First-principles data

According to LAK, RhSi [P21/c] (r2SCAN structure, axes a < b < c) has an average Fermi velocity of 3.87 ×10⁵ m/s.

According to r2SCAN + spin-orbit coupling, Heusler LiPd2Ge [Fm-3m] (r2SCAN structure) (remark: the lattice has imaginary phonons at 295 K in one or more functionals) has an average Fermi velocity of 8.30 ×10⁵ m/s.

At the r2SCAN + spin-orbit coupling level, CaCu5-type YCu₅ (relaxed using the r2SCAN functional) shows an average Fermi velocity of 7.08 ×10⁵ m/s.

According to r²SCAN, orthorhombic Lu₂Pt [No. 62] (r2SCAN-relaxed structure, b < a < c) has an average Fermi velocity of 2.76 ×10⁵ m/s.